First-principles data

wurtzite AlN (No. 186), La<sub>Al</sub> defect, charge-neutral
functional: HSE06 (partly with r²SCAN force constants) + T-matrix
remark: not checked against measurements; from a small supercell, whose images affect the defect strongly
frequency of resonant phonon scattering: 2.7 THz

3C-SiC, Sr<sub>Si</sub> defect, charge state +2, 2 unpaired electrons
functional: r²SCAN + T-matrix
remark: not checked against measurements; the defect's scattering is probably a little low; a weak resonance can come from the cell's size; leaves out scattering by the defect's spin or reorientation
frequency of resonant phonon scattering: 3.3 THz

ZB GaAs, Pb<sub>Ga</sub> defect, in the q = +1 charge state
functional: HSE06 (partly with r²SCAN force constants) + T-matrix
remark: not checked against measurements; the defect's scattering is probably a little low; a weak resonance can come from the cell's size; from a small supercell, whose images affect the defect strongly
frequency of resonant phonon scattering: 1.6 THz

diamond cubic Si (No. 227), B<sub>Si</sub> defect, in the q = -1 charge state
functional: r²SCAN + T-matrix
remark: not checked against measurements
frequency of resonant phonon scattering: 7.1 THz

c-BN, As<sub>N</sub> defect, in the q = +2 charge state
functional: r²SCAN + T-matrix
remark: not checked against measurements; the defect's scattering is probably a little low; a weak resonance can come from the cell's size; rough, as its electronic state depends on the k-points; the force constants are rough
frequency of resonant phonon scattering: 6.6 THz

cubic diamond (C), Ca<sub>C</sub> defect, in the q = -2 charge state
functional: PBEsol (partly with r²SCAN force constants) + T-matrix
remark: not checked against measurements; from a small supercell, whose images affect the defect strongly
frequency of resonant phonon scattering: 3.9 THz

zinc-blende BP (No. 216), Si<sub>i</sub> defect, charge-neutral
functional: PBEsol (partly with r²SCAN force constants) + T-matrix
remark: not checked against measurements; from a small supercell, whose images affect the defect strongly
frequency of resonant phonon scattering: 4.8 THz

cubic MgO (No. 225), Ti<sub>Mg</sub> defect, in the q = +2 charge state
functional: PBEsol (partly with r²SCAN force constants) + T-matrix
remark: not checked against measurements; the defect's scattering is probably a little low; a weak resonance can come from the cell's size
frequency of resonant phonon scattering: 5.9 THz

wurtzite BeO, Si<sub>Be</sub> defect, charge-neutral
functional: PBEsol (partly with r²SCAN force constants) + T-matrix
remark: not checked against measurements; rough, as a distortion around the defect is nearly unstable
frequency of resonant phonon scattering: 2.7 THz

zinc-blende AlAs, P<sub>As</sub> defect, charge-neutral
functional: PBEsol (partly with r²SCAN force constants) + T-matrix
remark: not checked against measurements
frequency of resonant phonon scattering: 4.1 THz

zinc-blende GeSi, W<sub>Si</sub> defect, ordered supercell, q = 0, 2 unpaired spins
functional: r²SCAN + T-matrix
remark: not checked against measurements; leaves out scattering by the defect's spin or reorientation; the real, disordered material conducts heat much less well
frequency of resonant phonon scattering: 2.0 THz

ZB InP, F<sub>P</sub> defect, neutral, F relaxed off-center, resembling a vacancy-interstitial pair
functional: r²SCAN + T-matrix
remark: not checked against measurements; rough, as an atom is too loosely held to be harmonic
frequency of resonant phonon scattering: 3.1 THz

AlSb (F-43m), C on Sb's site, charge -1
functional: PBEsol (partly with r²SCAN force constants) + T-matrix
remark: not checked against measurements; the defect's scattering is probably a little low; a weak resonance can come from the cell's size
frequency of resonant phonon scattering: 3.0 THz

zinc-blende AlP, Si<sub>Al</sub> defect, in the q = +1 charge state
functional: HSE06 (partly with r²SCAN force constants) + T-matrix
remark: not checked against measurements; the defect's scattering is probably a little low; a weak resonance can come from the cell's size
frequency of resonant phonon scattering: 6.4 THz

β-Si3N4 (P63/m), Fe on Si's site, charge -1, 5 unpaired electrons
functional: PBEsol (partly with r²SCAN force constants) + T-matrix
remark: not checked against measurements; the defect's scattering is probably a little low; a weak resonance can come from the cell's size; leaves out scattering by the defect's spin or reorientation; this method makes the pure crystal's conductivity far too high
frequency of resonant phonon scattering: 5.0 THz

w-InN, N vacancy, in the q = +3 charge state
functional: PBEsol (partly with r²SCAN force constants) + T-matrix
remark: not checked against measurements; the defect's scattering is probably a little low; a weak resonance can come from the cell's size; the host's gap nearly or wholly closes in this functional; a lower structure may have been missed; this charge state may not be the stable one
frequency of resonant phonon scattering: 1.7 THz